DFT results

[MACE-MPA-0 (machine-learned potential)] Ga7As4Sb3 (R3m), at 4 GPa: mean atomic volume = 25 A^3/atom
[DFT-HSE06] ordered Ga0.8Al0.2P0.4As0.6 (R3m), +1.5% biaxial strain in the (0001) plane: mean atomic volume = 22 A^3/atom
[r2SCAN+SOC] Mo4MgGeC2 (P-6m2): enthalpy of formation = -0.1 eV/atom
[optB88-vdW] Ta4SnC2P (P-6m2): enthalpy of formation = -0.6 eV/atom
[r2SCAN+D3(BJ)-ATM] ordered Cd0.6Zn0.4S0.6Se0.4 (R3m): average electron effective mass = 0.14 mₑ
[OFR2] Lu2SbO2 (I4/mmm): enthalpy of formation = -2.8 eV/atom
[DFT-r2SCAN] WRu2Cu (Fm-3m): enthalpy of formation = 0.1 eV/atom
[DFT-r2SCAN] MgGeP2 (I-42d), +2.25% shear strain between [100] and [001]: lowest zone-centre optic mode frequency (negative when imaginary) = 114.8 cm^-1
[TM] Na2Li2SnO4 (C2/m) (remark: doubtful: the cell isn't fully relaxed): average electron effective mass = 0.37 mₑ
[mBEEF] ZrVI6 (P-31m), at 4 GPa (remark: not the ground state): largest local spin magnetic moment μ_spin = 2.542 μB
[DFT-PBEsol] MoB3 (R-3m), +2.4% biaxial strain in the (0001) plane, other dimensions held: theoretical VBM–CBM gap = 0.0 eV
[optPBE-vdW] Nb3CON (Imm2): mean atomic volume = 12 A^3/atom
[PBEsol+D3(BJ)] CdHgSSe (Pmm2): mean atomic volume = 26 A^3/atom
[DFT-r2SCAN] MgZn2Se3 (P3m1): mean atomic volume = 24 A^3/atom
[HSE06+D3(BJ)] AsTeBr (P6_3mc): theoretical VBM–CBM gap = 1.4 eV
[r2SCAN+rVV10] Ba2LiAuAs2 (P-6m2), -1% biaxial strain in the (10-10) plane: theoretical VBM–CBM gap = 0.0 eV